compound, case, method, remark, result
the reaction RhF6* + AlH3* → RhF5* + AlH3F* on Rh(111), -, r²SCAN+rVV10//rev-vdW-DF2, this method puts whole depositions too far uphill; the energy of spin polarization is rev-vdW-DF2's; the slab's lower magnetic state isn't used, reaction energy (each species adsorbed separately) -3.89 eV
zinc-blende BN, "N-site S, best-case growth conditions for incorporation, μ_S = -0.71 eV and μ_N = -2.38 eV with the elemental standard states as zero", r²SCAN with HSE06 band edges + a hydrogenic model with r²SCAN's band mass, not converged with the cell's size; not checked against measurements, formation energy with Fermi level at valence band top (charge 0) 7.12 eV